Calculated properties

## Ni5Si (space group P-62m)
r²SCAN results
formation energy from the elements: -0.24 eV per atom

## intermetallic Ag6Zn5 (space group No. 12)
r²SCAN results
number of electrons in occupied 4d states per Ag atom: 9.9
normalized first moment of the occupied Ag 4d projected density of states about EF: -5.19 eV
number of electrons in occupied 3d states per Zn atom: 10
normalized first moment of the occupied Zn 3d projected density of states about EF: -7.79 eV

## beta-gallium(III) selenide
r²SCAN results
B/G: 1.49
longitudinal wave velocity: 3.64 km/s
speed of sound (transverse waves): 2.16 km/s
Debye sound velocity vD: 2.40 km/s
θ_Debye: 243 K
κL,min: 0.52 W m⁻¹ K⁻¹

## cesium sodium titanium bromide CsNaTiBr6 (space group No. 149)
r2SCAN+rVV10 results
hole effective mass in the ab plane: 15 m₀
c-axis hole effective mass: 28 m₀

## calcium iridium palladium silicide CaIrPdSi2 (space group No. 119)
r²SCAN results
formation energy from the elements: -0.88 eV per atom

## Ca6N3I2Cl (space group P-3m1)
r2SCAN shifted to the HSE06 gap results
refractive index for 589 nm light polarised normal to the c axis: 2.25
c-axis refractive index at 589 nm: 2.30

## LuInBr6 (space group C2)
r2SCAN+rVV10 results
in-plane electron effective mass: 0.82 m₀
density of states effective mass for electrons: 0.85 m₀
effective density of states at the conduction band edge at 300 K: 2e+19 per cm³
energy difference between the first and second conduction bands: 2.14 eV
hole effective mass mh*: 2.0 m₀
in-plane mh*: 3.3 m₀

## barium bismuth aluminum sulfide Ba2BiAlS5 (space group No. 36)
r2SCAN+rVV10 results
Al–S nearest-neighbor distance: 2.21 angstrom
Bi–S nearest-neighbor distance: 2.59 angstrom
Ba–S nearest-neighbor distance: 3.12 angstrom

## C18H24FeN14O6 (space group No. 148)
r2SCAN+rVV10 results
formation energy from the elements: -0.16 eV per atom

## francium manganese sulfide Fr2Mn3S4 (space group No. 72)
r2SCAN+rVV10 results
formation energy from the elements: -1.31 eV per atom

## PbZnBP2O9 (space group No. 2)
r²SCAN results
B0: 58 GPa

## LaY2RhAl3Si2 (space group No. 38)
r²SCAN results
zz component of the La electric-field-gradient tensor in its principal axis system: -3.24 ×10²¹ V/m²
quadrupole asymmetry parameter for lanthanum: 0.61
abs(CQ) for La: 16.1 MHz
La NQR frequency ν_NQR (highest line): 3.32 MHz
zz component of the Y electric-field-gradient tensor in its principal axis system: 2.38 ×10²¹ V/m²
quadrupole asymmetry parameter for yttrium: 0.17

## intermetallic La2CuGa7 (space group No. 99)
r²SCAN results
unscreened plasma frequency: 3.38 eV
root-mean-square Fermi velocity: 6.17 ×10⁵ m/s
figure of merit ρ0λ: 29.0 ×10⁻¹⁶ Ω m²
ħω_p,min: 2.32 eV
maximum Drude plasma frequency: 3.80 eV
ρλ product along the best axis: 24.1 ×10⁻¹⁶ Ω m²

## intermetallic AgZn7Al12 (space group No. 148)
r²SCAN results
L*: 96
a* coordinate in CIELAB color space: 0.00
color parameter b*: 1
chroma (C*ab): 1

## olivine cobalt(III) phosphate
r2SCAN+U shifted to the HSE06 gap results
a-axis refractive index at 589 nm: 2.35
refractive index nb at 589 nm: 1.90
c-axis refractive index at 589 nm: 2.20

## tricopper silicide (space group No. 12)
r²SCAN results
theoretical electronic band gap: 0.00 eV